According to r2SCAN, PdCu$_{6}$Zn (P$\bar{6}$m2) has a quadrupole coupling size (Zn) of 1.31 MHz and a highest NQR line (Zn) of 0.392 MHz. At the r2SCAN+U+rVV10 level, VKRb2I6 (R-3, rhombohedral) shows a quadrupole coupling size (K) of 1.07 MHz, a highest NQR line (K) of 0.536 MHz, a field gradient Vzz (V) of 6.92 ×10²¹ V/m², a field gradient's asymmetry (V) of 0.00, a quadrupole coupling size (V) of 8.70 MHz and a highest NQR line (V) of 1.87 MHz. At the r2SCAN+U level, Ba2NdMoO6 (C2/m) shows a quadrupole coupling size (Mo) of 3.49 MHz and a highest NQR line (Mo) of 1.04 MHz. According to r2SCAN, SrAu$_{2}$O$_{4}$ (I4$_{1}$/a) has a quadrupole coupling size (O) of 8.97 MHz and a highest NQR line (O) of 2.50 MHz. According to r2SCAN, Ca$_{3}$Co$_{4}$P$_{4}$ (I$\bar{4}$3m) has a quadrupole coupling size (Co) of 0.506 MHz, a highest NQR line (Co) of 0.108 MHz, a field gradient Vzz (P) of -3.67 ×10²¹ V/m² and a field gradient's asymmetry (P) of 0.00. At the r2SCAN+rVV10 level, C$_{9}$H$_{11}$NOS (P$\bar{1}$) shows a quadrupole coupling size (N) of 3.75 MHz, a highest NQR line (N) of 3.17 MHz, a field gradient Vzz (S) of 20.3 ×10²¹ V/m², a field gradient's asymmetry (S) of 0.72, a quadrupole coupling size (S) of 34.1 MHz and a highest NQR line (S) of 18.4 MHz. According to r2SCAN, Au$_{3}$Zn$_{2}$Al$_{2}$ (C2/m) has a quadrupole coupling size (Al) of 4.26 MHz and a highest NQR line (Al) of 1.22 MHz. According to r2SCAN, Hf$_{2}$ZrGaN (Cmcm) has a quadrupole coupling size (Zr) of 54.1 MHz, a highest NQR line (Zr) of 16.2 MHz, a field gradient Vzz (Ga) of 7.09 ×10²¹ V/m², a field gradient's asymmetry (Ga) of 0.44, a quadrupole coupling size (Ga) of 29.3 MHz and a highest NQR line (Ga) of 15.1 MHz. According to r2SCAN+rVV10, SrLaAsTe (R3m) has a quadrupole coupling size (La) of 11.4 MHz, a highest NQR line (La) of 2.45 MHz, a field gradient Vzz (As) of 1.94 ×10²¹ V/m², a field gradient's asymmetry (As) of 0.00, a quadrupole coupling size (As) of 14.6 MHz and a highest NQR line (As) of 7.31 MHz. According to r2SCAN+rVV10, RbAgTcCl$_{6}$ (P$\bar{3}$1c) has a quadrupole coupling size (Cl) of 28.5 MHz and a highest NQR line (Cl) of 14.5 MHz. At the r2SCAN+rVV10 level, PdC$_{10}$N$_{2}$H$_{8}$I$_{2}$Cl$_{2}$ (P$\bar{1}$) shows a quadrupole coupling size (I) of 1929 MHz, a highest NQR line (I) of 578 MHz, a field gradient Vzz (Cl) of 17.3 ×10²¹ V/m², a field gradient's asymmetry (Cl) of 0.11, a quadrupole coupling size (Cl) of 34.2 MHz and a highest NQR line (Cl) of 17.2 MHz. At the r2SCAN+U+rVV10 level, Rb$_{2}$CrBr$_{2}$Cl$_{2}$ (Cmce) shows a quadrupole coupling size (Cr) of 18.4 MHz, a highest NQR line (Cr) of 9.28 MHz, a field gradient Vzz (Br) of 15.2 ×10²¹ V/m², a field gradient's asymmetry (Br) of 0.13, a quadrupole coupling size (Br) of 114 MHz and a highest NQR line (Br) of 57.0 MHz.